## Mg₂NiCu₃ (R3̄m), neutral V_Cu, 24-atom cell
rMS-RPBEl results
D(E) averaged from about 0.4 eV below to about 0.4 eV above EF: 0.424 states/eV per atom

## MnIrPt₂ (P4/mmm), neutral Mn_Ir, 32-atom cell
DFT (r2SCAN) results
avg. 1NN radial relaxation around the defect (+ outward, − inward): 0.006 Å
largest atomic shift in the host crystal: 0.070 Å

## YTiGe(1 0 0) surface (I4/mmm), 6.0 Å film
DFT (r2SCAN) results
work function: 3.7 eV

## Zr₄N₄BrClI₂ (Fmm2)
BEEF-vdW results
remark: doubtful: it includes the strain energy of another functional's geometry
alloy formation enthalpy from the Pmm2 parent compounds Zr₂N₂BrI and Zr₂N₂ClI: -0.251 meV/atom

## Pd₂Au₃Sn₂ (C2/m)
DFT (PBEsol) results
shortest interatomic distance: 2.695 Å

## NaLi₃Mn₂Br₄Cl₄ (Pm)
DFT (r2SCAN) results
polycrystalline shear modulus in the Voigt-Reuss-Hill approximation: 13.50 GPa
Hill-averaged Young's modulus: 33.77 GPa
highest spin magnetic moment among all atomic sites: 4.578 μ_B
alloy formation enthalpy from the Pmm2 parent compounds Li₂MnBr₂Cl₂ and Na₂MnBr₂Cl₂: -0.402 meV/atom
Voigt-Reuss-Hill Poisson ratio ν_VRH: 0.251
longitudinal wave velocity of the polycrystalline aggregate: 3.568 km s⁻¹

## Ca₃In₁₂Sn (P4/mmm), Pb_In (site 3 of 5), 1 in 24
r2SCAN+rVV10 results
substitution energy: 0.0 eV

## Ba₅Ta₂Nb₂O₁₅ (P3m1)
TASK results
calculated band-gap energy: 3.8 eV

## ordered Cs₀.₄Li₀.₆Br (C2/m)
hybrid DFT (HSE06) results
calculated widest gap in the density of states around EF: 5.552 eV
calculated electronic gap between occupied and empty levels: 5.552 eV

## Ba₂CaScTi₂O₉ (P3̄m1)
DFT (LDA) results
volume per atom: 12 Å3/atom

## AuCu(1 1 0) surface (Pm3̄m), 4.3 Å film
WC results
remark: doubtful: it includes the strain energy of another functional's geometry
surface energy: 1.3 J/m^2

## Ti₄Co₃Pd(112̄0) surface (R3̄m), 6.3 Å film
MACE-MPA-0 (machine-learned potential) results
surface energy: 1.7 J/m^2

## YMoN₃(0 0 1) surface (C2/c), 11.5 Å film
HISS+SOC results
calculated band-gap energy: 2.9 eV

## Rb₂Cd₂OSe₂ (C2/m), P_Se, 1 in 8
evGW@r2SCAN results
remark: doubtful
calculated widest gap in the density of states around EF: 1.132 eV
calculated electronic gap between occupied and empty levels: 1.132 eV

## Mg7Al (I4/mmm), neutral Mg interstitial, 40-atom cell, Al-rich
OFR2 results
remark: doubtful: it includes the strain energy of another functional's geometry
formation energy: 1.6 eV

## Co2AgCu2Al5 (Cm), (010) surface, 6.0 Å film
DFT (PBEsol) results
calculated band-gap energy: 0.0 eV

## Ca8PN4 (F-43m)
DFT (PBEsol) results
Voigt-Reuss-Hill Poisson ratio ν_VRH: 0.410
longitudinal wave velocity of the polycrystalline aggregate: 5.242 km s⁻¹
transverse acoustic velocity vT in polycrystalline form: 2.043 km s⁻¹
elastic Debye temperature θD: 246.1 K

## Zr₃RuLi₂ (P4/mmm)
hybrid DFT (HSE06) results
calculated band-gap energy: 0.0 eV

## PtAgCu₂ (I4/mmm)
DFT (r2SCAN) results
calculated band-gap energy: 0.0 eV

## Hf₅Ga₃ (P6₃/mcm)
DFT (r2SCAN) results
D(E) averaged from about 0.4 eV below to about 0.4 eV above EF: 0.643 states/eV per atom

## RbI₃ (Pnma)
DD-r2SCANH results
calculated widest gap in the density of states around EF: 3.442 eV
calculated electronic gap between occupied and empty levels: 3.442 eV

## Fe₂SnF₆ (C2/m)
DFT (LDA) results
magnetization M: 0.9 Bohr magnetons per atom

## Sc₂ZrTiCo₄ (P4/mmm)
DFT (PBEsol) results
remark: doubtful
magnetization M: 0.1 Bohr magnetons per atom

## CaMg₄Ag₂(0 0 1) surface (P4₂/mnm), 4.5 Å film
hybrid DFT (HSE06) results
remark: doubtful: it includes the strain energy of another functional's geometry
surface energy: 0.8 J/m^2

## MgCd6Se6Te (R3m), neutral Cd vacancy (site 6 of 6), 42-atom cell, from the pure elements
TM results
remark: doubtful: it includes the strain energy of another functional's geometry
formation energy: 3.4 eV

## YNi₂CuGa₄(112̄0) surface (R3̄m), 4.1 Å film
HSEsol results
calculated band-gap energy: 0.0 eV

## RhPd₃Ge₄ (Pm), neutral Pdᵢ, 32-atom cell
DFT (r2SCAN) results
largest atomic shift in the host crystal: 0.302 Å

## W2Mo (I4/mmm), (100) surface, 11.0 Å film
EAM (force field) results
surface energy: 2.8 J/m^2

## Ba₂SiO₄(0 1 0) surface (P2₁/m), 5.7 Å film
hybrid DFT (HSE06) results
surface energy: 0.5 J/m^2

## Ba₂PtSi (R3m)
hybrid DFT (HSE06) results
D(E) averaged from about 0.4 eV below to about 0.4 eV above EF: 0.603 states/eV per atom

## Sc₇CBr₁₂ (R3)
DFT (LDA) results
remark: doubtful: a missing or small moment may come from starting with too little spin, or none
D(E) averaged from about 0.4 eV below to about 0.4 eV above EF: 0.416 states/eV per atom

## Cu₂FeAlO₄(112̄0) surface (P3̄m1), 5.6 Å film
DFT (r2SCAN) results
average nearest-neighbor distance ⟨dNN⟩: 1.821 Å
film thickness t from the outermost nuclear positions: 4.586 Å
shortest interatomic distance: 1.765 Å